DFT results

WSiAs (P4/nmm), on the lattice of NbSiAs | PBEsol | density of states within about 0.2 eV of the Fermi level 0.512 states/eV per atom | Drude plasma energy (mean over directions) 4.266 eV | Drude plasma energy (in the basal plane) 4.299 eV | Drude plasma energy (along c) 4.200 eV | resistivity times mean free path, ρλ (mean over directions) 12.38 10⁻¹⁶ Ω m² | resistivity times mean free path, ρλ (in the basal plane) 12.31 10⁻¹⁶ Ω m²
NaCu2 (P6/mmm) | LDA (VWN) | density of states within about 0.2 eV of the Fermi level 0.271 states/eV per atom | mean Fermi velocity 10.08 10⁵ m/s